{"formula": "single manganese adatom at the B-type step edge, with its triangular microfacet, on silver (111)", "xc": "PBEsol", "remark": "the same calculation in r2SCAN+rVV10 missed its lab check on metal adatoms", "adsorption energy of the adatom attached to the step from the lower terrace, free-atom reference (negative = bound) [eV]": -3.074}